Simulation summary

gas-phase dissociation isoprene → CH3C(CH2)CCH2 + H, parent molecule: 2-methyl-1,3-butadiene | CCSD(T)//ωB97X-D3(BJ) (remark: not checked against measurements) | ΔE_diss(0 K) 4.36 eV
gas-phase dissociation Si(NMe2) → Si + NMe2 | CCSD(T)//ωB97X-D3(BJ) (remark: not checked against measurements) | ΔE_diss(0 K) 3.95 eV
the gas-phase dissociation BMeF → BMe + F | r2SCAN-D4//ωB97X-D3(BJ) (remark: not checked against measurements) | ΔE_diss(0 K) 6.36 eV
the gas-phase dissociation MgCl(OtBu) → MgCl + OtBu | ωB97M-V//ωB97X-D3(BJ) (remark: not checked against measurements) | ΔE_diss(0 K) 4.15 eV
gas-phase dissociation MoCp2Br2 → MoCpBr2 + Cp | B2GP-PLYP-D3(BJ)//ωB97X-D3(BJ) (remark: not checked against measurements) | ΔE_diss(0 K) 3.25 eV
gas-phase dissociation SiH(NEt2) → SiH + NEt2 | B2GP-PLYP-D3(BJ)//ωB97X-D3(BJ) (remark: not checked against measurements) | ΔE_diss(0 K) 4.04 eV
gas-phase bond fission of GeHCl₂ yielding GeHCl + Cl | PBE0-D3(BJ)//ωB97X-D3(BJ) (remark: not checked against measurements) | ΔE_diss(0 K) 2.69 eV
the gas-phase dissociation Ir(MeCp)(CO)2 → Ir(CO)2 + MeCp | B2GP-PLYP-D3(BJ)//ωB97X-D3(BJ) (remark: not checked against measurements) | ΔE_diss(0 K) 4.39 eV
gas-phase dissociation HfH(NMe2) → HfH + NMe2 | CCSD(T)//ωB97X-D3(BJ) (remark: not checked against measurements; the spin-orbit correction may lower a closed shell slightly too much) | ΔE_diss(0 K) 4.17 eV
the gas-phase dissociation MoF2Cl3 → MoF2Cl2 + Cl | r2SCAN-D4//ωB97X-D3(BJ) (remark: not checked against measurements) | ΔE_diss(0 K) 2.60 eV
gas-phase bond fission of NO₃ yielding NO₂ + O, parent molecule: the neutral radical of the nitrato ligand | CCSD(T)//ωB97X-D3(BJ) (remark: not checked against measurements) | ΔE_diss(0 K) 1.97 eV
gas-phase dissociation InH2Me → InH2 + CH3 | CCSD(T)//ωB97X-D3(BJ) (remark: not checked against measurements) | ΔE_diss(0 K) 2.73 eV
cleavage of the TiF₂(OH)–OH bond in gas-phase TiF₂(OH)₂ | r2SCAN-D4//ωB97X-D3(BJ) (remark: not checked against measurements) | ΔE_diss(0 K) 4.72 eV
gas-phase dissociation HfH(vinyl)3 → HfH(vinyl)2 + C2H3 | CCSD(T)//ωB97X-D3(BJ) (remark: not checked against measurements) | ΔE_diss(0 K) 3.79 eV
gas-phase dissociation RhMeF → RhMe + F | CCSD(T)//ωB97X-D3(BJ) (remark: not checked against measurements; a ground state's spin is unsure) | ΔE_diss(0 K) 3.84 eV
the gas-phase dissociation GeF2Br → GeFBr + F | r2SCAN-D4//ωB97X-D3(BJ) (remark: not checked against measurements) | ΔE_diss(0 K) 3.29 eV
gas-phase bond fission of GeF₄(PH₃) yielding GeF₃(PH₃) + F | r2SCAN-D4//ωB97X-D3(BJ) (remark: not checked against measurements) | ΔE_diss(0 K) 4.97 eV
gas-phase dissociation AlH3(thf) → AlH2(thf) + H, thf: tetrahydrofuran | B2GP-PLYP-D3(BJ)//ωB97X-D3(BJ) (remark: not checked against measurements) | ΔE_diss(0 K) 3.64 eV
gas-phase dissociation MgCl(NMe2) → MgCl + NMe2 | CCSD(T)//ωB97X-D3(BJ) (remark: not checked against measurements) | ΔE_diss(0 K) 2.94 eV
gas-phase dissociation benzotriazole → C6H4N3 (SMILES c1ccc2c(c1)[N]N=N2) + H | B2GP-PLYP-D3(BJ)//ωB97X-D3(BJ) (remark: not checked against measurements; spin-contaminated) | ΔE_diss(0 K) 4.60 eV
gas-phase dissociation Hthd → (CH3)3CCCHC(O)C(CH3)3 + OH, parent molecule: 2,2,6,6-tetramethyl-3,5-heptanedione (enol) | r2SCAN-D4//ωB97X-D3(BJ) (remark: not checked against measurements) | ΔE_diss(0 K) 5.01 eV
gas-phase bond fission of SO(OH) yielding S(OH) + O | B2GP-PLYP-D3(BJ)//ωB97X-D3(BJ) (remark: not checked against measurements) | ΔE_diss(0 K) 4.87 eV
cleavage of the GeH₂–SiH₃ bond in gas-phase GeH₂(SiH₃) | CCSD(T)//ωB97X-D3(BJ) (remark: not checked against measurements) | ΔE_diss(0 K) 2.06 eV
gas-phase dissociation HfCl2(OEt) → HfCl(OEt) + Cl | r2SCAN-D4//ωB97X-D3(BJ) (remark: not checked against measurements; the spin-orbit correction may lower a closed shell slightly too much) | ΔE_diss(0 K) 5.43 eV